First-principles data

r2SCAN+U+rVV10 predicts that hollandite-type MnO2 has a bulk modulus of 142 GPa. In the lab, MnO2 (phase not stated) shows a bulk modulus of 340 GPa (polycrystal, adiabatic, Birch-Murnaghan fit, initial density 4.31 g/cm3, shock-wave Hugoniot).
r2SCAN meta-GGA gives Ag3YCl6 (space group R-3, rhombohedral) a bulk modulus of 36 GPa.